Simulation summary

HISS run on NaMnSi2O6 pyroxene(001) slab, 10.4-Å-thick slab finished: ionization potential = 7.87 eV
PBEsol+D3(BJ) run on rock-salt NaCl (Fm-3m), (001) surface, 14.0 Å film finished: ionization potential = 6.73 eV [lab value: NaCl (Fm-3m): ionisation energy = 8.54 eV (photoelectric threshold)]
r2SCAN run on Al1 As5 B1 Ga3(010) slab (Cm, No. 8), 3.9-Å-thick slab finished: ionization potential = 5.59 eV
HSE06 run on ZrSnS4 (zirconium tin sulfide) (Pmn21, No. 31), 2D sheet, N = 2 layers finished: ionization potential = 7.26 eV
r2SCAN run on Rh1 Sb1 Se4 (C2/m, No. 12), 2D sheet, N = 2 layers finished: ionization potential = 5.78 eV
PBEsol run on Cl1 F2 Ge1 K1(010) slab (P21/m, No. 11), 8.8-Å-thick slab finished: ionization potential = 5.87 eV
r2SCAN+rVV10 run on Pb2FeBiO6 (lead iron bismuth oxide) (C2/m, No. 12), (010) face, 11.3-Å-thick slab (remark: not the ground state) finished: ionization potential = 5.82 eV
r2SCAN run on AgCl (silver chloride), slab model of the (001) surface, roughly 8 angstroms thick finished: ionization potential = 5.54 eV
rSCAN run on Al3 As1 Ga2 P4(010) slab (Imm2, No. 44), 7.8-Å-thick slab finished: ionization potential = 5.80 eV
rVV10 run on Pt1 S1 Se3 Zr1 (Pm, No. 6), 2D sheet, 1-layer slab (remark: doubtful) finished: ionization potential = 5.57 eV
HSE06 run on MnPdO4 (manganese palladium oxide), Cl replacing O (next to 2 Mn and 1 Pd) in a sheet, 1 out of 24 (remark: not the ground state; doubtful) finished: ionization potential = 7.29 eV
LDA run on Al2PAs (Pmn21), (100) surface, 5.9 Å film finished: ionization potential = 5.81 eV
HSE06 run on BaTiO3 (barium titanate) (C2/c, No. 15), (001) face, 8.9-Å-thick slab finished: ionization potential = 6.50 eV
TM run on ordered Sn0.5Ge0.5Se (P21/c, No. 14), 2D sheet, N = 2 layers finished: ionization potential = 4.68 eV
r2SCAN+rVV10 run on Hf3 S4 Se4 Ti1, 2D sheet finished: ionization potential = 6.06 eV
PBEsol+D3(BJ) run on Bi1 Sb1 Se1 Te2, 2D sheet finished: ionization potential = 5.34 eV